Relaxed structures from a DFT study of As on Si's site at the perfect 60° dislocation in Si (Fd-3m)

They can include metastable forms and reference structures, such as a clean host or a free molecule. Learned potentials proposed many of the starting structures, and made any amorphous part.

The defect in the dipole's cell (AsSi575, charge -1), relaxed in r2SCAN:
576
Lattice="18.2425 -18.9558 -1.0481 21.6862 18.9558 0.6063 0 0 15.3992" pbc="T T T"
Si 23.82 -0.404 -0.179
Si 25.961 0.438 -0.183
Si 17.623 -2.761 -0.061
Si 19.839 -16.197 0.007
Si 22.116 -15.39 0.02
Si 22.262 -5.922 0.049
Si 15.472 -3.598 0.006
Si 22.105 -3.558 -0.032
Si 24.315 -2.739 -0.01
Si 15.506 -15.437 0.062
Si 15.655 -13.086 0.132
Si 22.285 -13.025 0.07
Si 24.553 -12.262 0.111
Si 17.858 -12.248 0.086
Si 17.897 -9.889 0.105
Si 24.599 -9.87 0.108
Si 20.107 -9.081 0.081
Si 13.497 -6.834 0.144
Si 20.05 -6.719 0.05
Si 26.845 -6.649 0.124
Si 15.639 -5.951 0.086
Si 29.101 -3.309 0.146
Si 11.287 -3.178 0.142
Si 13.546 -9.153 0.173
Si 26.852 -9.073 0.167
Si 29.094 -5.764 0.188
Si 11.345 -9.883 0.34
Si 31.537 -2.639 0.349
Si 10.88 -0.929 0.328
Si 9.12 -6.14 0.481
Si 38.798 -0.432 0.509
Si 32.246 -0.332 0.452
Si 34.522 0.39 0.513
Si 6.902 -6.776 0.602
Si 9.13 -3.853 0.587
Si 34.973 2.722 0.725
Si 4.965 -2.735 0.754
Si 30.816 3.844 0.9
Si 33.041 6.765 0.878
Si 5.417 -0.4 0.967
Si 7.693 0.318 1.036
Si 1.136 0.422 0.97
Si 30.824 6.131 1.004
Si 8.397 2.624 1.132
Si 28.595 9.873 1.139
Si 29.064 0.893 1.189
Si 28.667 3.149 1.339
Si 10.837 3.29 1.341
Si 10.841 5.744 1.296
Si 26.441 6.812 1.329
Si 13.083 9.056 1.314
Si 26.397 9.136 1.299
Si 24.284 13.078 1.347
Si 17.674 5.909 1.432
Si 24.295 5.939 1.392
Si 13.091 6.632 1.359
Si 19.885 6.708 1.43
Si 19.829 9.071 1.399
Si 15.336 9.855 1.373
Si 22.038 9.881 1.375
Si 15.382 12.247 1.37
Si 22.079 12.241 1.393
Si 17.65 13.013 1.41
Si 24.431 15.43 1.416
Si 15.62 2.723 1.495
Si 22.311 2.746 1.54
Si 17.829 3.544 1.515
Si 24.462 3.587 1.478
Si 17.819 15.378 1.46
Si 20.095 16.188 1.472
Si 13.969 -0.459 1.673
Si 20.538 -0.413 1.728
Si 16.109 0.386 1.663
Si 22.715 0.405 1.738
Si 27.182 -0.301 1.766
Si 18.774 -15.393 1.943
Si 18.753 -3.567 1.88
Si 25.545 -3.498 1.947
Si 14.369 -2.809 1.925
Si 20.939 -2.76 1.87
Si 16.545 -16.245 1.966
Si 18.946 -13.036 2
Si 21.18 -12.229 1.996
Si 21.227 -9.864 2.005
Si 16.802 -9.098 2.035
Si 23.463 -9.074 2.023
Si 16.738 -6.744 2.011
Si 23.423 -6.696 1.986
Si 18.922 -5.926 1.967
Si 25.657 -5.882 2.024
Si 12.355 -3.906 2.046
Si 27.788 -2.615 2.005
Si 14.594 -12.267 2.066
Si 14.618 -9.929 2.094
Si 27.975 -9.921 2.111
Si 30.227 -6.625 2.137
Si 12.431 -6.189 2.122
Si 32.511 -5.887 2.242
Si 10.24 -9.162 2.304
Si 32.637 -3.503 2.281
Si 34.976 -2.77 2.345
Si 31.197 0.704 2.282
Si 10.225 -6.861 2.365
Si 35.516 -0.446 2.435
Si 8.109 -2.946 2.548
Si 37.774 0.378 2.452
Si 5.852 -5.953 2.55
Si 5.918 -3.624 2.647
Si 33.983 3.605 2.669
Si 10.834 -0.896 2.775
Si 31.776 2.931 2.763
Si 34.073 5.937 2.774
Si 2.179 -0.39 2.896
Si 4.461 0.419 2.935
Si 8.555 -0.662 2.956
Si 4.958 2.752 2.993
Si 29.724 6.832 2.977
Si 29.699 9.136 3.034
Si 7.299 3.474 3.059
Si 7.424 5.862 3.092
Si 27.558 6.049 3.236
Si 9.709 6.601 3.197
Si 11.96 9.9 3.221
Si 25.304 9.938 3.22
Si 12.146 2.624 3.322
Si 14.283 5.873 3.306
Si 16.517 6.687 3.345
Si 23.189 6.731 3.317
Si 16.475 9.066 3.308
Si 23.131 9.086 3.291
Si 18.711 9.856 3.324
Si 18.759 12.222 3.333
Si 25.332 12.267 3.255
Si 20.994 13.03 3.329
Si 25.564 2.796 3.418
Si 14.393 3.491 3.385
Si 21.178 3.558 3.447
Si 27.65 3.723 3.366
Si 21.006 5.916 3.361
Si 21.167 15.39 3.387
Si 23.405 16.231 3.369
Si 12.682 0.304 3.5
Si 18.994 2.746 3.461
Si 17.219 -0.424 3.631
Si 19.383 0.4 3.624
Si 23.927 -0.392 3.686
Si 26.094 0.487 3.693
Si 22.109 -3.553 3.816
Si 17.631 -2.767 3.796
Si 24.325 -2.74 3.841
Si 19.837 -16.193 3.858
Si 15.493 -15.438 3.9
Si 22.111 -15.382 3.87
Si 22.283 -13.02 3.919
Si 17.857 -12.25 3.934
Si 20.107 -9.08 3.929
Si 20.052 -6.717 3.897
Si 15.639 -5.957 3.941
Si 22.265 -5.919 3.897
Si 15.483 -3.602 3.851
Si 11.21 -2.997 3.856
Si 15.65 -13.083 3.971
Si 24.552 -12.258 3.958
Si 17.897 -9.89 3.953
Si 24.598 -9.868 3.957
Si 26.851 -9.074 4.016
Si 13.51 -6.873 4.048
Si 26.841 -6.65 3.971
Si 29.089 -5.765 4.032
Si 29.086 -3.316 3.986
Si 13.549 -9.184 4.052
Si 11.343 -9.907 4.196
Si 31.507 -2.649 4.19
Si 32.084 -0.319 4.219
Si 9.129 -6.093 4.318
Si 34.423 0.398 4.324
Si 6.913 -6.748 4.444
Si 9.122 -3.793 4.412
Si 38.808 -0.437 4.364
Si 4.991 -2.737 4.62
Si 34.953 2.722 4.559
Si 33.03 6.739 4.735
Si 1.123 0.43 4.815
Si 30.818 3.782 4.767
Si 5.518 -0.412 4.857
Si 30.814 6.081 4.86
Si 7.863 0.296 4.973
Si 8.429 2.63 4.993
Si 28.598 9.898 4.982
Si 26.427 6.861 5.125
Si 26.392 9.173 5.123
Si 10.852 3.297 5.199
Si 10.846 5.747 5.15
Si 24.298 5.946 5.237
Si 13.094 6.633 5.211
Si 13.084 9.057 5.166
Si 19.829 9.07 5.25
Si 15.336 9.854 5.224
Si 22.04 9.881 5.224
Si 15.383 12.244 5.223
Si 22.082 12.242 5.244
Si 24.291 13.072 5.205
Si 15.612 2.724 5.343
Si 28.732 2.979 5.318
Si 24.452 3.591 5.328
Si 17.672 5.905 5.284
Si 19.884 6.706 5.283
Si 17.65 13.009 5.261
Si 17.821 15.371 5.311
Si 24.448 15.428 5.278
Si 20.094 16.185 5.321
Si 22.305 2.753 5.385
Si 17.829 3.539 5.366
Si 13.838 -0.503 5.497
Si 16.006 0.375 5.498
Si 20.551 -0.414 5.559
Si 22.715 0.41 5.553
Si 18.759 -3.57 5.734
Si 20.942 -2.76 5.72
Si 27.256 -0.322 5.684
Si 16.53 -16.24 5.812
Si 18.766 -15.397 5.794
Si 21.177 -12.232 5.847
Si 23.419 -6.701 5.837
Si 18.93 -5.928 5.818
Si 12.283 -3.737 5.81
Si 25.543 -3.507 5.799
Si 14.372 -2.812 5.763
Si 18.941 -13.039 5.851
Si 14.611 -12.281 5.921
Si 21.224 -9.866 5.856
Si 16.807 -9.096 5.886
Si 23.461 -9.079 5.873
Si 16.746 -6.741 5.862
Si 12.384 -6.063 5.938
Si 25.653 -5.889 5.876
Si 27.791 -2.642 5.862
Si 14.636 -9.954 5.954
Si 27.975 -9.917 5.961
Si 30.226 -6.619 5.985
Si 10.243 -9.144 6.143
Si 32.51 -5.879 6.089
Si 32.637 -3.491 6.123
Si 10.216 -6.84 6.204
Si 34.975 -2.764 6.188
Si 35.477 -0.433 6.246
Si 31.386 0.645 6.229
Si 37.755 0.383 6.285
Si 5.869 -5.947 6.406
Si 8.17 -2.945 6.422
Si 29.106 0.879 6.404
Si 5.962 -3.615 6.511
Si 34.027 3.612 6.531
Si 31.838 2.928 6.625
Si 34.09 5.941 6.626
Si 2.159 -0.387 6.726
Si 4.422 0.431 6.745
Si 4.957 2.757 6.835
Si 29.716 6.853 6.809
Si 8.756 -0.719 6.914
Si 7.299 3.488 6.899
Si 7.423 5.873 6.938
Si 29.702 9.155 6.873
Si 9.709 6.608 7.046
Si 27.577 3.895 7.122
Si 27.511 6.178 7.051
Si 23.136 9.09 7.142
Si 11.96 9.904 7.071
Si 25.318 9.922 7.078
Si 25.348 12.26 7.111
Si 12.148 2.593 7.18
Si 14.39 3.481 7.237
Si 14.279 5.866 7.158
Si 21.014 5.916 7.212
Si 16.513 6.683 7.195
Si 23.197 6.736 7.165
Si 16.473 9.061 7.158
Si 18.709 9.853 7.174
Si 18.756 12.219 7.184
Si 20.99 13.028 7.177
Si 21.16 15.386 7.235
Si 23.391 16.234 7.21
Si 19 2.747 7.313
Si 25.568 2.793 7.252
Si 21.186 3.556 7.301
Si 17.219 -0.419 7.447
Si 12.745 0.277 7.425
Si 23.825 -0.402 7.519
Si 19.397 0.4 7.455
Si 25.965 0.443 7.507
Si 17.623 -2.761 7.639
Si 19.839 -16.197 7.707
Si 22.116 -15.39 7.72
Si 20.05 -6.719 7.75
Si 22.262 -5.922 7.749
Si 15.473 -3.597 7.706
Si 22.106 -3.558 7.667
Si 24.316 -2.739 7.687
Si 15.505 -15.438 7.767
Si 15.655 -13.087 7.832
Si 22.285 -13.026 7.77
Si 24.553 -12.262 7.811
Si 17.858 -12.249 7.787
Si 17.897 -9.89 7.805
Si 24.599 -9.87 7.808
Si 20.107 -9.081 7.781
Si 13.498 -6.833 7.843
Si 26.844 -6.649 7.823
Si 15.64 -5.95 7.785
Si 29.1 -3.309 7.841
Si 11.287 -3.177 7.842
Si 13.547 -9.152 7.872
Si 26.852 -9.073 7.867
Si 29.094 -5.763 7.887
Si 11.347 -9.881 8.038
Si 31.537 -2.642 8.049
Si 10.88 -0.928 8.028
Si 32.249 -0.338 8.145
Si 9.121 -6.138 8.18
Si 38.798 -0.432 8.21
Si 34.521 0.387 8.215
Si 6.903 -6.773 8.302
Si 9.13 -3.851 8.287
Si 34.971 2.72 8.427
Si 4.965 -2.735 8.454
Si 30.82 3.846 8.58
Si 33.041 6.768 8.574
Si 5.417 -0.4 8.666
Si 7.693 0.318 8.735
Si 1.137 0.422 8.671
Si 30.824 6.132 8.691
Si 8.397 2.624 8.832
Si 28.595 9.876 8.835
Si 29.059 0.903 8.852
Si 28.669 3.155 9.013
Si 10.837 3.291 9.04
Si 10.841 5.744 8.995
Si 26.432 6.834 9.017
Si 13.083 9.057 9.014
Si 26.393 9.153 9.001
Si 24.284 13.078 9.046
Si 17.674 5.909 9.132
Si 24.295 5.943 9.092
Si 13.091 6.632 9.059
Si 19.885 6.709 9.129
Si 19.829 9.071 9.098
Si 15.336 9.855 9.073
Si 22.038 9.882 9.073
Si 15.382 12.247 9.07
Si 22.079 12.242 9.092
Si 17.651 13.013 9.11
Si 24.431 15.43 9.115
Si 15.621 2.723 9.195
Si 22.318 2.749 9.244
Si 17.83 3.545 9.214
Si 24.469 3.591 9.17
Si 17.82 15.378 9.16
Si 20.096 16.188 9.173
Si 13.97 -0.458 9.373
Si 20.541 -0.412 9.429
Si 16.11 0.386 9.363
Si 22.719 0.407 9.436
Si 27.191 -0.297 9.451
Si 18.777 -15.393 9.644
Si 18.754 -3.566 9.58
Si 25.547 -3.496 9.644
Si 14.369 -2.809 9.625
Si 20.94 -2.759 9.57
Si 16.548 -16.246 9.668
Si 18.947 -13.036 9.701
Si 21.181 -12.229 9.696
Si 21.228 -9.863 9.705
Si 16.801 -9.098 9.735
Si 23.463 -9.074 9.723
Si 16.738 -6.744 9.711
Si 23.423 -6.695 9.685
Si 18.922 -5.926 9.667
Si 25.657 -5.881 9.724
Si 12.355 -3.905 9.746
Si 27.789 -2.611 9.701
Si 14.593 -12.268 9.766
Si 14.617 -9.93 9.794
Si 27.975 -9.921 9.811
Si 30.227 -6.625 9.836
Si 12.432 -6.188 9.821
Si 32.511 -5.889 9.943
Si 10.242 -9.159 10.002
Si 32.637 -3.506 9.981
Si 34.976 -2.771 10.045
Si 31.182 0.695 9.965
Si 10.225 -6.858 10.065
Si 35.518 -0.448 10.134
Si 8.109 -2.945 10.248
Si 37.775 0.378 10.154
Si 5.852 -5.952 10.25
Si 5.918 -3.623 10.347
Si 31.766 2.921 10.444
Si 33.977 3.604 10.373
Si 10.834 -0.896 10.474
Si 34.071 5.936 10.469
Si 2.18 -0.391 10.597
Si 4.462 0.419 10.636
Si 8.555 -0.661 10.656
Si 4.958 2.751 10.693
Si 29.729 6.841 10.664
Si 29.7 9.144 10.732
Si 7.299 3.473 10.759
Si 7.424 5.862 10.792
Si 27.553 6.1 10.933
Si 9.709 6.601 10.897
Si 11.959 9.9 10.921
Si 25.301 9.946 10.922
Si 12.145 2.624 11.021
Si 27.616 3.78 10.992
Si 14.282 5.873 11.005
Si 16.516 6.687 11.044
Si 23.186 6.735 11.014
Si 16.475 9.066 11.008
Si 23.129 9.089 10.991
Si 18.711 9.856 11.023
Si 18.759 12.222 11.033
Si 25.33 12.273 10.957
Si 20.995 13.03 11.028
Si 25.561 2.794 11.123
Si 14.393 3.491 11.084
Si 21.176 3.559 11.145
Si 21.004 5.917 11.061
Si 21.168 15.389 11.088
Si 23.405 16.231 11.069
Si 12.682 0.304 11.2
Si 18.993 2.746 11.161
Si 17.219 -0.425 11.33
Si 19.383 0.4 11.323
Si 23.931 -0.387 11.385
Si 26.104 0.488 11.38
Si 22.111 -3.549 11.516
Si 17.63 -2.768 11.495
Si 24.329 -2.736 11.539
Si 19.841 -16.193 11.558
Si 15.494 -15.437 11.599
Si 22.113 -15.381 11.57
Si 22.285 -13.019 11.619
Si 17.857 -12.249 11.634
Si 20.108 -9.079 11.629
Si 20.053 -6.715 11.596
Si 15.637 -5.959 11.641
Si 22.266 -5.917 11.597
Si 15.482 -3.604 11.551
Si 11.209 -2.997 11.556
Si 15.65 -13.083 11.67
Si 24.553 -12.257 11.658
Si 17.897 -9.889 11.653
Si 24.599 -9.867 11.656
Si 26.851 -9.073 11.716
Si 13.507 -6.876 11.748
Si 26.842 -6.648 11.671
Si 29.089 -5.763 11.732
Si 29.086 -3.312 11.683
Si 13.546 -9.189 11.752
Si 11.337 -9.912 11.894
Si 31.506 -2.65 11.889
Si 32.08 -0.318 11.904
Si 9.129 -6.092 12.018
Si 34.423 0.398 12.021
Si 6.913 -6.746 12.144
Si 9.122 -3.792 12.112
Si 38.81 -0.438 12.065
Si 4.99 -2.736 12.32
Si 34.954 2.72 12.256
Si 33.027 6.73 12.432
Si 1.124 0.43 12.516
Si 30.846 3.789 12.469
Si 5.518 -0.412 12.558
Si 30.799 6.093 12.558
Si 7.864 0.296 12.673
Si 8.43 2.63 12.693
Si 28.598 9.899 12.682
Si 26.417 6.872 12.829
Si 26.389 9.183 12.826
Si 10.852 3.298 12.899
Si 10.846 5.747 12.85
Si 24.291 5.951 12.936
Si 13.094 6.633 12.91
Si 13.084 9.057 12.865
Si 15.336 9.854 12.925
Si 22.039 9.882 12.925
Si 15.383 12.243 12.923
Si 22.081 12.242 12.945
Si 24.289 13.073 12.908
Si 15.609 2.723 13.042
As 28.702 2.966 12.996
Si 24.444 3.597 13.027
Si 17.67 5.905 12.983
Si 19.883 6.706 12.982
Si 19.828 9.07 12.95
Si 17.65 13.008 12.961
Si 17.821 15.37 13.011
Si 24.447 15.429 12.979
Si 20.093 16.184 13.022
Si 22.3 2.752 13.083
Si 17.826 3.538 13.065
Si 13.837 -0.504 13.196
Si 16.005 0.375 13.198
Si 20.55 -0.414 13.258
Si 22.716 0.411 13.252
Si 18.758 -3.57 13.433
Si 20.942 -2.76 13.42
Si 27.241 -0.319 13.384
Si 16.533 -16.24 13.51
Si 18.768 -15.395 13.492
Si 21.178 -12.231 13.547
Si 23.421 -6.697 13.537
Si 18.93 -5.928 13.518
Si 12.282 -3.738 13.509
Si 25.545 -3.501 13.499
Si 14.371 -2.813 13.462
Si 18.943 -13.038 13.55
Si 14.61 -12.282 13.62
Si 21.225 -9.864 13.555
Si 16.806 -9.096 13.585
Si 23.463 -9.076 13.573
Si 16.746 -6.742 13.561
Si 12.383 -6.064 13.637
Si 25.656 -5.886 13.576
Si 27.797 -2.639 13.565
Si 14.634 -9.955 13.653
Si 27.975 -9.917 13.661
Si 30.226 -6.618 13.685
Si 10.243 -9.146 13.844
Si 32.509 -5.878 13.789
Si 32.637 -3.49 13.822
Si 10.215 -6.841 13.904
Si 34.974 -2.764 13.887
Si 35.476 -0.434 13.945
Si 31.4 0.65 13.919
Si 37.754 0.383 13.983
Si 5.869 -5.947 14.107
Si 8.17 -2.945 14.122
Si 5.962 -3.615 14.211
Si 29.123 0.802 14.162
Si 34.027 3.612 14.226
Si 31.831 2.933 14.344
Si 34.086 5.94 14.328
Si 2.16 -0.387 14.426
Si 4.422 0.432 14.445
Si 4.958 2.757 14.534
Si 29.721 6.854 14.519
Si 8.755 -0.719 14.614
Si 7.299 3.489 14.6
Si 7.424 5.873 14.637
Si 29.7 9.156 14.574
Si 27.515 6.179 14.741
Si 9.709 6.608 14.746
Si 23.135 9.09 14.843
Si 11.96 9.905 14.77
Si 25.318 9.921 14.785
Si 25.347 12.26 14.813
Si 12.147 2.592 14.88
Si 25.547 2.782 14.948
Si 14.389 3.481 14.937
Si 27.552 3.896 14.868
Si 14.279 5.865 14.858
Si 21.012 5.916 14.912
Si 16.512 6.682 14.895
Si 23.195 6.736 14.868
Si 16.472 9.061 14.858
Si 18.708 9.853 14.874
Si 18.756 12.218 14.884
Si 20.99 13.027 14.878
Si 21.159 15.386 14.935
Si 23.39 16.235 14.911
Si 18.996 2.746 15.011
Si 21.18 3.556 15
Si 17.218 -0.42 15.146
Si 12.745 0.277 15.125
Si 19.395 0.399 15.154
